Calculated properties

HSE06 run on Na4Sr2SiAs4 (space group Cc) finished: energy of formation = -0.77 eV per atom
r2SCAN run on TaFeSi2 (tantalum iron silicide) (space group Pbam) finished: shear modulus = 134 GPa, Young's modulus = 327 GPa